Computed values

PBE gives the (110) surface of rock-salt cesium chloride (Fm-3m) (thickness t = 22.5 Å) a surface energy per unit area of 0.18 J/m².
PET-OMat-S (machine-learned potential) gives the (010) surface of ordered Sc0.75Al0.25N (C2/m) (thickness t = 4.6 Å) a surface energy per unit area of 2.71 J/m².
PET-OMat-S (machine-learned potential) gives the (110) surface of Ni3CoB2 (Fmm2) (thickness t = 5.4 Å) a surface energy per unit area of 2.41 J/m².
PBEsol gives the (010) surface of SnS (tin monosulfide) (Pnma) (thickness t = 8.0 Å) a surface energy per unit area of 0.43 J/m².